First-principles data

GGA-PBEsol run on SrTa2O6, (010) film, about 8 Å thick (on the ordered crystal's own axes), with V for the outermost Ta finished: VBM depth below vacuum = 6.53 eV
GGA-PBEsol run on double perovskite Ca2ScSbO6, (010) slab, t_film = 8.5 Å finished: VBM depth below vacuum = 6.20 eV
GGA-PBEsol run on trigonal Pb2CdSe3 (P-3m1), (10-10) slab, t_film = 14.6 Å finished: VBM depth below vacuum = 4.83 eV
HSE06+D3 run on CaHI (P4/nmm), sheet, 2 layers finished: VBM depth below vacuum = 7.15 eV
r2SCAN+D3(BJ) run on CrSiTe3 (R-3), sheet, 1 layer finished: VBM depth below vacuum = 5.17 eV
HSE03 run on monoclinic KCaBrI2 (P21/m), (010) slab, t_film = 4.6 Å finished: VBM depth below vacuum = 7.10 eV
r2SCAN meta-GGA run on orthorhombic Hg2ZnS3 (Cmc21), (010) slab, t_film = 10.5 Å finished: VBM depth below vacuum = 5.89 eV
HSE06 hybrid DFT run on orthorhombic VOCl (Pmmn), 2D slab, layer count 2 (remark: doubtful: this k-mesh is coarse for a metal) finished: VBM depth below vacuum = 7.11 eV
r2SCAN meta-GGA run on trigonal RbNiInCl6 (P312), (11-20) slab, t_film = 12.7 Å finished: VBM depth below vacuum = 7.02 eV
TM run on CaPtH4 (Immm), (001) surface, 10.2 Å film finished: VBM depth below vacuum = 6.11 eV
HSE06 hybrid DFT run on SrCu2SiS4 (I-42m), (100) surface, 6.1 Å film finished: VBM depth below vacuum = 5.71 eV
r2SCAN+D4 run on BaIn2Te4 (P4/nbm), (101) surface, 10.9 Å film finished: VBM depth below vacuum = 5.39 eV
HSE06 hybrid DFT run on alpha-ThCl4, (001) slab, t_film = 12.8 Å finished: VBM depth below vacuum = 9.32 eV
SOGGA run on Pb4S2SeTe (R-3m), (10-10) surface, 6.2 Å film finished: VBM depth below vacuum = 4.53 eV
DFT-LDA run on monoclinic RuP4, (010) slab, t_film = 9.3 Å finished: VBM depth below vacuum = 5.38 eV
r2SCAN meta-GGA run on Sb4Se3Te3, 2D slab (remark: doubtful) finished: VBM depth below vacuum = 5.33 eV